Calculated properties

formula & case & theory & mean distance from S to 3 Si neighbours (for the defect's S, 64-site cell, one k-point) [Å] \\
\hline
diamond cubic elemental silicon & sulfur–selenium defect pair (SSi–SeSi), charge 0, C3v symmetry & RPBE at r2SCAN's lattice & 2.303 \\